DFT results

At the r2SCAN on HSE06 geometries level, an interstitial ruthenium atom in 4H-SiC (4H polytype, charge +1, spin 1/2, about Cs symmetry, nucleus: C with 4 Si at 1.84 to 2.02 Å and 1 Ru at 2.21 Å, 2.21 Å from the atom with the most spin) (remark: in a test radical the isotropic part was over 25% off the all-electron value) shows an isotropic ¹³C hyperfine coupling a of 16.1 MHz and an axial ¹³C hyperfine coupling b (A∥ = a + 2b) of 3.22 MHz. At the r2SCAN on HSE06 geometries level, a germanium-vacancy complex (Ge_C–V_C) in diamond (C) (charge -1, spin 1/2, about C2h symmetry, nucleus: C with 3 C at 1.50 to 1.53 Å and 1 Ge at 2.02 Å, with the most spin, mean of 4 alike) (remark: in a test radical the isotropic part was over 25% off the all-electron value) shows an isotropic ¹³C hyperfine coupling a of 83.6 MHz and an axial ¹³C hyperfine coupling b (A∥ = a + 2b) of 21.5 MHz.